DFT results

| Compound | Space group | Case | Method | Remark | Result |
|---|---|---|---|---|---|
| (3 3 1)-oriented Ga$_3$AlP$_4$ surface | P-43m, cubic | - | r²SCAN | may be polar | E$_{surf}$ 1.2 J/m² |
| Ca$_2$Pd$_2$Ga | Immm, orthorhombic | - | r²SCAN | - | theoretical density 5.60 g/cm^3; signed distance to the hull of all other phases (positive above) 18 meV per atom; E$_{coh}$ per atom 3.82 eV/atom; Fermi-level density of states 0.43 per eV per atom |
| Ruddlesden-Popper Sr$_3$Fe$_2$O$_6$ | I4/mmm, tetragonal | transition: Néel | r2SCAN+U fit to orders | - | mean-field T_N from exchange constants fitted to magnetic orderings 745 K; paramagnetic Curie temperature θ$_p$ by total-energy mapping of magnetic orders -867 K; magnon bandwidth from energy mapping 77 meV; magnon velocity from energy mapping 32.1 km s⁻¹ |
| monoclinic NbTe$_2$ | - | - | r2SCAN+rVV10 | - | shear modulus 26 GPa; modulus of elasticity in tension 65 GPa |
| HgMo$_2$Te$_4$ | P-3m1, trigonal | - | HSEsol | - | magnetization M 0.0 μB/atom |
| B$_{10}$O$_9$N$_4$ | Amm2, orthorhombic | - | r²SCAN | - | theoretical density 1.87 g/cm^3; signed distance to the hull of all other phases (positive above) 15 meV per atom; E$_{coh}$ per atom 6.76 eV/atom |
| Au$_2$HfIn | Fm-3m, cubic | - | r²SCAN | - | shear modulus 27 GPa; modulus of elasticity in tension 77 GPa |
| (11-20)-oriented LaY$_2$In$_3$O$_9$ surface | P6$_3$cm, hexagonal | - | r²SCAN | on (11−20), O nearest to In, H to O | ΔE‡_diss(H$_2$O*, r²SCAN) 0.44 eV; transition-state (TS) energy for H$_2$O splitting at the r2SCAN level -0.71 eV |
| HgCdTeSe | R3m, rhombohedral | point defect H$_{\mathrm{i}}$ | a hydrogen-like model (on r2SCAN's band mass) | a hydrogen-like estimate | donor energy level below the bottom of the conduction band 0.00 eV; energy separation between the deepest defect level and the nearest band edge 0.00 eV |
| TaSmNd2N4 | C2/c | - | PBEsol | - | shear modulus 113 GPa; modulus of elasticity in tension 281 GPa |
| (1 3 1)-oriented ZrGe$_2$ surface | Cmcm, orthorhombic | - | RPA, on RPBE's structures | - | CO adsorption energy E$_{ads}$ calculated within the random-phase approximation (RPA) -0.90 eV |
| (1 0 0)-oriented RuAl$_3$Ge$_2$ surface | Pbcn, orthorhombic | - | r²SCAN | - | E$_{surf}$ 1.4 J/m² |